Task: estimate the r²SCAN result for the YSi–GaN(10-10) interface.
Answer: interface energy per unit area 0.66 J m⁻²

Task: estimate the r²SCAN result for crystalline TiC in contact with a-HfO2, with 4.5 interfacial O atoms per nm² (remark: a learned potential made the glass; this method failed its lab check).
Answer: metal gate effective work function 3.701 eV

Q: What does r2SCAN with HSE06 band edges give for Pt3Sn on BAs(110) (remark: this method failed its lab check)?
A: The n-type Schottky barrier is 1.29 eV and the p-type Schottky barrier is 0.47 eV.

Q: What does r2SCAN with HSE06 band edges give for NbC on H-terminated diamond(110) (remark: this method failed its lab check)?
A: The n-type Schottky barrier is 4.88 eV and the p-type Schottky barrier is 0.41 eV.

Task: estimate the r²SCAN result for the VIr3–Si(110) interface.
Answer: interface energy per unit area -0.17 J m⁻²

Task: estimate the r2SCAN+rVV10 with HSE06 band edges result for a rock-salt NdTe(100)/trigonal La2O2S(01-11) stack (remark: this method failed a lab check: a barrier's change between two metals on one substrate; 4f levels left out).
Answer: n-type Schottky barrier 0.74 eV and p-type Schottky barrier 3.34 eV

Task: estimate the r²SCAN result for Zr2Cu on AlGaN2(000-1).
Answer: interface energy per unit area -1.07 J m⁻²

Task: estimate the r²SCAN result for the a-Hf2Ta2O9/ML MoS2 interface (remark: a learned potential made the glass; this method failed its lab check).
Answer: insulator density 7.559 g/cm^3 and ion-clamped dielectric constant of the insulator 3.904

Task: estimate the r2SCAN+rVV10 with HSE06 band edges result for Ir(111) on a HfO2(210) (polar orthorhombic hafnia type) substrate.
Answer: n-type Schottky barrier 3.45 eV

Q: What does r2SCAN+rVV10 give for tetragonal YSi2(001) grown on cubic SrZrO3(100)?
A: The shortest film–substrate distance is 2.29 Å and the interface dipole Δ is 1.90 eV.

Q: What does r2SCAN+rVV10 with HSE06 band edges give for Pmmn Cu3Al(001) on P4/mmm K2PdCl4(111) (remark: this method failed a lab check: a barrier's change between two metals on one substrate)?
A: The n-type Schottky barrier is 0.50 eV and the p-type Schottky barrier is 2.54 eV.

Q: What does r2SCAN+rVV10 give for cubic ZnGa2O4(111) grown on α-BiNbO4(010)?
A: The work of separation per unit area is 2.32 J m⁻², the shortest film–substrate distance is 1.76 Å and the interface dipole Δ is 0.24 eV.

Q: What does r²SCAN give for crystalline WZr in contact with a-Al2O3, with 4.5 interfacial O atoms per nm² (remark: a learned potential made the glass)?
A: The electrode work function (WF) after interface cleavage is 3.787 eV and the work per unit area to separate the interface without relaxation is 2.665 J m⁻².

Task: estimate the r2SCAN+rVV10 result for bcc Ta(110) grown on monoclinic SrSiO3(11-1) (remark: this method failed a lab check: work of separation).
Answer: work of separation per unit area 1.09 J m⁻²

Task: estimate the r2SCAN with HSE06 band edges result for the ScAs–c-BN(001) interface (remark: this method failed its lab check).
Answer: n-type Schottky barrier 3.08 eV and p-type Schottky barrier 2.70 eV

Q: What does r²SCAN give for the YSi–Si(001) interface, with interfacial La?
A: The interface energy per unit area is 0.41 J m⁻².